Within r2SCAN+rVV10, a C atom (in C6H18N3Sn; bonded to 3 H and N; C-N 1.45 Å) of the adsorbed product of the step Sn(NMe2)4 → Sn(NMe2)3* + NMe2* on bare (1̄11) surface of monoclinic HfO₂ (adsorbate coverage of 0.76 per nm²) (remark: the product may have lower forms) is found to have a d_min(C–H) of 1.09 angstrom, a d_max(C–H) of 1.10 angstrom and a z coordinate relative to the highest non-hydrogen atom of the slab without adsorbate of 3.0 angstrom.
Within HSE06 on r2SCAN geometries, an O atom (bonded to 2 Ga and 1 Zn at 1.83 to 2.00 Å) in amorphous GaZnO_x (Ga/Zn = 2/1) (quenched sample no. 4, free of defects) (remark: such values missed their lab check; a learned potential made the glass) is found to have a ¹⁷O NMR quadrupolar coupling parameter C_Q of 5.74 MHz.
Within hybrid DFT (HSE06), magnesium at the boron position next to magnesium at the boron position (Mg_B–Mg_B) in cubic boron nitride (lowest-energy configuration for each charge state) (remark: not checked against measurements) is found to have a shift of the defect formation energy on -1.5% hydrostatic volume change, q = -1, Fermi level pinned at the valence band maximum of 771 meV, a shift of the defect formation energy on +1.5% hydrostatic volume change, q = -1, Fermi level pinned at the valence band maximum of -757 meV, a formation energy shift for q = -1 at EF = EV under -2% in-plane biaxial strain on (001), energetically preferred orientation of 1270 meV, a formation energy shift for q = -1 at EF = EV under +2% in-plane biaxial strain on (001), energetically preferred orientation of -1880 meV, a change in defect formation energy at -1% strain under uniaxial stress along [110] for charge state -1, most favorable orientation, Fermi level at the VBM of 188 meV and a change in defect formation energy at +1% strain under uniaxial stress along [110] for charge state -1, most favorable orientation, Fermi level at the VBM of -516 meV.
A silicon-on-hafnium antisite next to lanthanum at the hafnium position (Si_Hf–La_Hf) in zircon-type hafnium silicate (charge state -1) was studied in DFT (r2SCAN) (remark: such values missed their lab check), where its O 1s binding energy shift from the defect-free crystal in the initial-state approximation, for one atom 1.3 Å from the defect centre (lower value of 2 site types at this distance) equals 0.05 eV, its initial-state ΔEB(O 1s) w.r.t. perfect crystal (one atom at r = 1.3 Å from defect center, higher-valued of 2 site types at this r) equals 0.23 eV, its defect-induced change in the 1s binding energy of one oxygen atom 2.5 Å from the center of the defect (initial-state model, relative to the perfect crystal) equals 0.71 eV, its defect-induced change in the 1s binding energy of one oxygen atom 2.7 Å from the center of the defect (initial-state model, relative to the perfect crystal) equals -0.69 eV, its defect-induced change in the 1s binding energy of one oxygen atom 2.9 Å from the center of the defect (initial-state model, relative to the perfect crystal) equals -1.33 eV and its defect-induced change in the 1s binding energy of one oxygen atom 3.0 Å from the center of the defect (initial-state model, relative to the perfect crystal) equals -0.72 eV.
An As atom (bonded to 3 H, and to Ga of the surface) of intact adsorbed AsH3 on bare (110) face of GaAs (adsorbate coverage of 0.74 per nm²) was studied in HSE06 ΔSCF on r2SCAN+rVV10 geometries (remark: its lab check passed, but had no case like this; its calibration, in a metal, may not carry over), where its As 3d5/2 binding energy (referenced to the vacuum level of the adsorbate-free surface, calibrated to one measured line) equals 48.17 eV.
the surface reaction N₂H₄(ads) → 2 NH₂(ads) on Ru(101̄5) with 1.8 preadsorbed Cp ligands per nm² (lateral cell area: 1.69 nm²) was studied in RPBE//rev-vdW-DF2 (remark: any barrier to entering the layer is left out), where its Ea,app (from the gas-phase reactant) equals -0.44 eV.
Within PBEsol on HSE06 geometries, cobalt at the silicon position (Co_Si) in 3C-silicon carbide (3C polytype, charge -1, spin 2, about D2d symmetry, nucleus: Si with 4 C at 1.88 to 1.89 Å, 6.16 Å from the atom with the most spin, mean of 4 alike) (remark: not a gapped ground state in this method) is found to have a ∫(ρ↑ − ρ↓) dV over the atom's Voronoi cell of 0.004 electrons.
A Si atom (bonded to 3 C and N) of intact adsorbed SiMe3(NMe2) on pristine β-Ga₂O₃(010) (adsorbate coverage of 0.73 per nm²) was studied in r2SCAN+rVV10 (remark: the surface is metastable, as it has a lower form), where its d_min(Si–C) equals 1.85 angstrom, its d_max(Si–C) equals 1.87 angstrom, its bond distance R(Si–N) equals 1.86 angstrom and its z coordinate relative to the highest non-hydrogen atom of the slab without adsorbate equals 3.0 angstrom.
a shorted metal-ferroelectric-metal structure of Pca2_1 Hf₀.₅Zr₀.₅O₂(111) with Ru(0001) as top and bottom electrodes (6 cation planes thick, ordered alloy, hcp Ru strained to fit the film, abrupt single-domain model, polarization relative to cubic fluorite, Pt replacing the metal in the top electrode's first plane, P pointing away from the top interface) was studied in PBEsol on r2SCAN+rVV10 geometries (remark: not checked against measurements), where its shift of the electron Schottky barrier at the upper interface relative to the unmodified interface equals 0.48 eV.
an interstitial nitrogen impurity just beneath the (100) face of molybdenum (N coverage 10.1 atoms/nm² (8 per cell), most weakly bound atom at its most stable subsurface site within 2.15 Å of the surface, the rest staying adsorbed) was studied in r2SCAN+rVV10 on rescaled rev-vdW-DF2 geometries (remark: the same calculation in rev-vdW-DF2 missed its lab check on pure metals), where its energy relative to the N adatom equals 1.51 eV.
Within optB88-vdW//rev-vdW-DF2, Si/Ti-terminated Ti₅Si₃(0001) with adsorbed cyclo-CCCHCHCHCH (remark: the same calculation in rev-vdW-DF2 missed its lab check; the program warned about an electronic state) is found to have a ΔEf [CH₄(g)/H₂(g) reference] of 4.82 eV.
Within DFT (r2SCAN), beryllium at an interstitial site (Beᵢ) in titanium nitride [Fm3̄m] (remark: not checked against measurements) is found to have an E_sol(Be) vs. bulk Be of 4.03 eV.
Within binary-encounter-Bethe (BEB) theory on G0W0 levels//ωB97X-D3(BJ), gaseous GaCpCl2 (name: dichloro(cyclopentadienyl)gallium) (remark: not checked against measurements) is found to have an electron energy at the ionization cross section maximum of 72 eV.
carbon interstitial near the interface of nitrided SiO₂ on polar 4H-SiC surfaces (0.6 Å into the amorphous SiO2 from interface 2, the C face, (000-1), of 4H-SiC against nitrided SiO2, bonded to 1 C + 3 Si at charge +2, bonded to 1 C + 2 Si at charge -4, Fermi level at the VBM of 4H-SiC, against graphite) was studied in HISS (remark: one site in one model; its depth differs with its charge; not checked against measurements), where its defect formation energy in charge state +2 equals 1.24 eV and its defect formation energy in charge state +1 equals 1.81 eV.
an H at an O vacancy site in amorphous Sn Zn oxide with Sn and Zn in the atomic ratio 2:1 (charge state 0, H bonded to two Zn atoms (1.71 and 1.78 Å), closest O 2.76 Å away from H) was studied in DFT (r2SCAN) (remark: a learned potential made the glass), where its Bader net charge on hydrogen equals -0.39 e.
Within PBEsol on r2SCAN+rVV10 geometries, a shorted MFM stack of RuAl(110)/o-Hf₀.₅Zr₀.₅O₂(001) (Pca21)/RuAl(110) (ferroelectric: ordered alloy, 8 cation layers, single domain, electrodes: CsCl-type RuAl strained to the ferroelectric, interfaces: abrupt, polarization reference: cubic fluorite) (remark: the same calculation in r2SCAN+rVV10 missed its lab check; includes any change in the interface's bonding) is found to have an electron barrier change ΔΦn upon polarization switching (away from the electrode minus toward it) of -0.05 eV.